DFT results

NaTaN2 (space group R-3m) / PET-MAD-S 1.6 (machine-learned potential) / volume: 12 Å³/atom
Sr4GaBi (space group C2/c) / DFT (r2SCAN) / volume: 41 Å³/atom
MgNiO3 (space group Pnma) / DFT (r2SCAN) / volume: 9 Å³/atom
MnFeB2 (space group Amm2) / DFT (PBEsol) / volume: 8 Å³/atom
ordered In0.25Ga0.75As0.25Sb0.75 (space group Amm2) / DFT (r2SCAN) / volume: 29 Å³/atom
W4Mo3 (space group R3m) / DFT (r2SCAN) / volume: 16 Å³/atom
La2PTe (space group Pmmn) / PET-OMAD-S (machine-learned potential) / volume: 30 Å³/atom
Mo2W2Cr9 (space group R3m) / HSEsol / volume: 12 Å³/atom